crystal  system  method  remark  result
OH-terminated amorphous SiO₂ (4.1 OH nm⁻²)  reaction O-H* + SiH3Cl → O-SiH3* + HCl (first ligand exchange), lateral cell size 1.45 nm²  transition-state theory on r2SCAN+rVV10  this method missed its lab check on barriers; one patch of a glass that a learned potential made  log10 of the rate of crossing the barrier in s⁻¹ (from the gas at 1 Torr, per free site, 100 °C) -5.6; log10 of the rate of crossing the barrier in s⁻¹ (from the gas at 1 Torr, per free site, 200 °C) -4.2; log10 of the rate of crossing the barrier in s⁻¹ (from the gas at 1 Torr, per free site, 300 °C) -3.3; log10 of the rate of crossing the barrier in s⁻¹ (from the gas at 1 Torr, per free site, 400 °C) -2.6; log10 of the rate constant of crossing the barrier in s⁻¹ (from the adsorbed state, 100 °C) -2.0; log10 of the rate constant of crossing the barrier in s⁻¹ (from the adsorbed state, 200 °C) 0.8
β-Si3N4(0001) with 6.0 Si-H and 6.0 NH per nm²  etch step (*N)2(*NH)SiH + HF(g) → (*N)(*NH)SiHF + *NH (HF breaking the Si-N back bond (to *N)), 1.50 nm² cell  transition-state theory on HSE06-D3(BJ)//r2SCAN+rVV10  r2SCAN+rVV10 missed its lab check on barriers  log10 of the rate of crossing the barrier in s⁻¹ (from the gas at 1 Torr, per free site, 25 °C) -8.4; log10 of the rate of crossing the barrier in s⁻¹ (from the gas at 1 Torr, per free site, 250 °C) -4.0; log10 of the rate of crossing the barrier in s⁻¹ (from the gas at 1 Torr, per free site, 600 °C) -1.6; log10 of the rate constant of crossing the barrier in s⁻¹ (from the adsorbed state, 25 °C) -5.5; log10 of the rate constant of crossing the barrier in s⁻¹ (from the adsorbed state, 250 °C) 1.9; log10 of the rate constant of crossing the barrier in s⁻¹ (from the adsorbed state, 600 °C) 5.8
Ge(110), with one H on each top Ge atom  etch step (*Ge)(*GeH)Ge(OH)2 + HF(g) → (*Ge)GeF(OH)2 + *GeH2 (HF breaking the Ge-Ge chain bond; once the site has reacted with 1 H2O), 1.36 nm² cell  transition-state theory on HSE06-D3(BJ)//r2SCAN+rVV10 with a ωB97M-V cluster correction  r2SCAN+rVV10 missed its lab check on barriers; a higher saddle may lie on the way  log10 of the rate of crossing the barrier in s⁻¹ (from the gas at 1 Torr, per free site, 25 °C) -19.2; log10 of the rate of crossing the barrier in s⁻¹ (from the gas at 1 Torr, per free site, 250 °C) -9.8; log10 of the rate of crossing the barrier in s⁻¹ (from the gas at 1 Torr, per free site, 600 °C) -4.7; log10 of the rate constant of crossing the barrier in s⁻¹ (from the adsorbed state, 25 °C) -18.0; log10 of the rate constant of crossing the barrier in s⁻¹ (from the adsorbed state, 250 °C) -4.9; log10 of the rate constant of crossing the barrier in s⁻¹ (from the adsorbed state, 600 °C) 2.2
Si(110) with a monolayer of H (one on each outermost Si atom)  etch step (*Si)(*SiH)2Si• + CF4(g) → (*Si)(*SiH)2SiF + CF3(g) (the dangling bond taking F from CF4), 1.25 nm² slab model  transition-state theory on r2SCAN+rVV10  this method missed its lab check on barriers; semilocal DFT tends to lower or remove radicals' barriers  log10 of the rate of crossing the barrier in s⁻¹ (from the gas at 1 Torr, per free site, 25 °C) -15.9; log10 of the rate of crossing the barrier in s⁻¹ (from the gas at 1 Torr, per free site, 250 °C) -7.6; log10 of the rate of crossing the barrier in s⁻¹ (from the gas at 1 Torr, per free site, 600 °C) -2.9; log10 of the rate constant of crossing the barrier in s⁻¹ (from the adsorbed state, 25 °C) -7.8; log10 of the rate constant of crossing the barrier in s⁻¹ (from the adsorbed state, 250 °C) 1.1